tetragonal half-doped lanthanum strontium manganite (SrLaMn2O6) (space group I-42m) / r2SCAN+U / unscreened Drude plasma energy: 3.34 eV / smallest eigenvalue of the unscreened plasma frequency tensor: 3.07 eV / lowest plasmon frequency: 2.29 eV / transparency window width above the plasmon energy: 0.00 eV / total solar absorptance of an opaque surface: 70 % / luminous transmittance of a 10 nm thick film: 75 %
tetragonal La2YAg2 (space group P4/mbm) / DFT (r2SCAN) / unscreened Drude plasma energy: 2.50 eV / smallest eigenvalue of the unscreened plasma frequency tensor: 2.45 eV / lowest plasmon frequency: 11.20 eV / −Re(ε)/Im(ε) at a wavelength of 633 nm: 0.64 / total solar absorptance of an opaque surface: 36 % / luminous transmittance of a 10 nm thick film: 39 %
tetragonal SrCoRuP2 (space group I-4m2) / DFT (r2SCAN) / unscreened Drude plasma energy: 3.47 eV / smallest eigenvalue of the unscreened plasma frequency tensor: 2.21 eV / lowest plasmon frequency: 17.30 eV / total solar absorptance of an opaque surface: 52 % / luminous transmittance of a 10 nm thick film: 33 % / hyperbolic spectral bandwidth Δ(ħω): 0.00 eV
orthorhombic Cu7Ag (space group Cmmm) / DFT (r2SCAN) / unscreened Drude plasma energy: 8.71 eV / smallest eigenvalue of the unscreened plasma frequency tensor: 8.49 eV / −Re(ε)/Im(ε) at a wavelength of 633 nm: 1.4 / total solar absorptance of an opaque surface: 19 % / luminous transmittance of a 10 nm thick film: 41 % / hyperbolic spectral bandwidth Δ(ħω): 0.00 eV
tetragonal Y2CoInC (space group P4/mmm) / DFT (r2SCAN) / unscreened Drude plasma energy: 2.62 eV / smallest eigenvalue of the unscreened plasma frequency tensor: 2.40 eV / lowest plasmon frequency: 14.07 eV / total solar absorptance of an opaque surface: 46 % / luminous transmittance of a 10 nm thick film: 27 % / hyperbolic spectral bandwidth Δ(ħω): 0.00 eV
cubic Ca4Rh (space group Pm-3m) / DFT (r2SCAN) / unscreened Drude plasma energy: 3.76 eV / lowest plasmon frequency: 5.34 eV / −Re(ε)/Im(ε) at a wavelength of 633 nm: 0.51 / total solar absorptance of an opaque surface: 37 % / luminous transmittance of a 10 nm thick film: 46 % / average imaginary part of the interband relative permittivity (800–2500 nm): 25
monoclinic Ca3Ge2Si2 (space group C2/m) / DFT (r2SCAN) / unscreened Drude plasma energy: 2.72 eV / smallest eigenvalue of the unscreened plasma frequency tensor: 1.75 eV / lowest plasmon frequency: 13.78 eV / total solar absorptance of an opaque surface: 54 % / luminous transmittance of a 10 nm thick film: 34 % / hyperbolic spectral bandwidth Δ(ħω): 0.29 eV
La3Y2TaN6 (space group C2/m) / DFT (r2SCAN) / unscreened Drude plasma energy: 4.09 eV / smallest eigenvalue of the unscreened plasma frequency tensor: 4.00 eV / lowest plasmon frequency: 12.98 eV / total solar absorptance of an opaque surface: 60 % / luminous transmittance of a 10 nm thick film: 70 % / hyperbolic spectral bandwidth Δ(ħω): 0.00 eV
monoclinic YGa4 (space group P21/m) / DFT (r2SCAN) / unscreened Drude plasma energy: 4.30 eV / smallest eigenvalue of the unscreened plasma frequency tensor: 2.59 eV / lowest plasmon frequency: 14.17 eV / total solar absorptance of an opaque surface: 40 % / luminous transmittance of a 10 nm thick film: 14 % / hyperbolic spectral bandwidth Δ(ħω): 0.00 eV
monoclinic Y4SbAs2P (space group P2/m) / r2SCAN+rVV10 / unscreened Drude plasma energy: 1.76 eV / smallest eigenvalue of the unscreened plasma frequency tensor: 1.64 eV / lowest plasmon frequency: 15.99 eV / total solar absorptance of an opaque surface: 63 % / luminous transmittance of a 10 nm thick film: 40 % / hyperbolic spectral bandwidth Δ(ħω): 0.00 eV
tetragonal Ca2RhPd3As4 (space group P-4m2) / DFT (r2SCAN) / unscreened Drude plasma energy: 3.85 eV / smallest eigenvalue of the unscreened plasma frequency tensor: 3.07 eV / lowest plasmon frequency: 14.89 eV / −Re(ε)/Im(ε) at a wavelength of 633 nm: 0.71 / total solar absorptance of an opaque surface: 40 % / luminous transmittance of a 10 nm thick film: 44 %
Ta2NbP (space group Cmcm) / DFT (r2SCAN) / unscreened Drude plasma energy: 3.93 eV / smallest eigenvalue of the unscreened plasma frequency tensor: 3.87 eV / lowest plasmon frequency: 21.50 eV / total solar absorptance of an opaque surface: 41 % / luminous transmittance of a 10 nm thick film: 20 % / hyperbolic spectral bandwidth Δ(ħω): 0.00 eV
SrGa (space group Pnma) / DFT (r2SCAN) / unscreened Drude plasma energy: 2.85 eV / smallest eigenvalue of the unscreened plasma frequency tensor: 2.31 eV / lowest plasmon frequency: 10.60 eV / −Re(ε)/Im(ε) at a wavelength of 633 nm: 0.01 / total solar absorptance of an opaque surface: 52 % / luminous transmittance of a 10 nm thick film: 35 %
hexagonal Hf2ZnAl3 (space group P63/mmc) / DFT (r2SCAN) / unscreened Drude plasma energy: 3.01 eV / smallest eigenvalue of the unscreened plasma frequency tensor: 2.79 eV / lowest plasmon frequency: 16.83 eV / total solar absorptance of an opaque surface: 43 % / luminous transmittance of a 10 nm thick film: 20 % / hyperbolic spectral bandwidth Δ(ħω): 0.00 eV
tetragonal Mg3HfPt12 (space group P4/mmm) / DFT (r2SCAN) / unscreened Drude plasma energy: 4.73 eV / smallest eigenvalue of the unscreened plasma frequency tensor: 3.95 eV / lowest plasmon frequency: 21.18 eV / total solar absorptance of an opaque surface: 36 % / luminous transmittance of a 10 nm thick film: 12 % / hyperbolic spectral bandwidth Δ(ħω): 0.00 eV
monoclinic Ag2Zn3Ga2 (space group C2/m) / DFT (r2SCAN) / unscreened Drude plasma energy: 8.07 eV / smallest eigenvalue of the unscreened plasma frequency tensor: 6.07 eV / lowest plasmon frequency: 11.77 eV / −Re(ε)/Im(ε) at a wavelength of 633 nm: 1.1 / total solar absorptance of an opaque surface: 18 % / luminous transmittance of a 10 nm thick film: 17 %